DFT results

With r2SCAN meta-GGA, we obtain for Sr2TiSnO6 in No. 87 (remark: doubtful: the cell and its end members may not have kept one structure) a mixing enthalpy with respect to I4/mcm SrTiO3 and I4/mcm SrSnO3 of 4.497 meV atom⁻¹.